DFT results

According to TASK, O vacancy close to the Ge(001)/HfO2 interface (0.2 Å into the amorphous HfO2 from interface 2, the lower (001) face of Ge against HfO2, at a site bonded to 2 Ge + 1 Hf) (remark: one site in one model; shallow levels aren't counted; includes a wider rearrangement of the stack) has a charge state of lowest formation energy over the whole Ge band gap of 0.00 e.
According to hybrid DFT (HSE06), a Ge dangling bond (backed by three Ge) with added NH2 near the interface of GeO2 on Ge(001) (1.4 Å into the Ge from interface 2) (remark: one site in one model; shallow levels aren't counted; a lower structure may be missing; the passivant also bonds to other atoms; its depth differs with its charge) has a charge state of lowest formation energy over the whole Ge band gap of 0.00 e.
At the hybrid DFT (HSE06) level, a regular Ge-Si bond near the interface of SiO2 on Ge(001) (0.2 Å into the amorphous SiO2 from interface 2, at a site bonded to 2 Ge + 1 O + 1 Si) (remark: one site in one model; shallow levels aren't counted; a lower state of another sort isn't counted) shows a charge state of lowest formation energy over the whole Ge band gap of 0.00 e.